Co1 In1 Zr1 [P-62m] by DFT (r2SCAN) -> avg. Bader vol. (Zr) 15.2 Å3, avg. Bader vol. (Co) 17.7 Å3, avg. Bader vol. (In) 20.3 Å3
Cr1 Mo4 W7 [P1] by DFT (r2SCAN) -> shortest W–Cr bond length 2.69 Å, shortest W–Mo bond length 2.69 Å
Fr1 Hg1 La1 Te3 [Cmcm] by r²SCAN+rVV10 -> shortest Hg–Te bond length 2.81 Å, shortest La–Te bond length 3.22 Å, shortest Fr–Te bond length 3.88 Å
Mn(OH)Br [C2/m] by r²SCAN+U+rVV10 -> O quadrupolar coupling constant CQ (absolute value) 6.77 MHz, max. NQR freq. (O) 2.02 MHz, zz component of the H electric-field-gradient tensor in its principal axis system 4.21 ×10²¹ V/m², EFG asymmetry parameter η at the H site 0.01, H quadrupolar coupling constant CQ (absolute value) 0.291 MHz, max. NQR freq. (H) 0.219 MHz